Calculated properties

rubidium gadolinium fluoride RbGd3F10 in P6_3mc
functional: r2SCAN shifted to the HSE06 gap
refractive index n (λ → ∞): 1.52
ion-clamped dielectric constant: 2.31
589 nm refractive index: 1.53
optical anisotropy Δn in the long-wavelength limit: 0.001
birefringence at 589 nm: 0.001
Abbe value: 110

sodium lithium cobalt oxide NaLiCoO3 in C2/c
functional: r2SCAN+U
energy separation to the next valence band of the same spin: 0.27 eV

AgAuTe in C2/m
functional: r2SCAN+rVV10
reflectivity at 450 nm: 42 %
reflectivity at 550 nm: 40 %
reflectivity at 633 nm: 41 %
reflectivity at 650 nm: 42 %

Li2PuGeSe4 in P2/m
functional: DFT-r2SCAN
volume: 22.6 Å³/atom